* a-InGaZnO4, reaction Ga-O + NH3 → Ga-NH2 + H-O of one molecule with one Ga-O bond, at one 2 Å bond picked for a low transition state, with the attacked Ga bonded to 5 O, and the leaving O to 2 Ga and 2 In at angles of 93°, 100° and 121° to the bond, at the transition state: r2SCAN+rVV10 (remark: a learned potential made the glass; other bonds change too; the attacked bond doesn't fully break) Bader effective charge of the Ga being attacked 1.96 e, net Bader charge on the departing O -1.34 e, Bader charge of the nitrogen from the molecule -1.36 e, partial charge (Bader) on the transferred H 0.64 e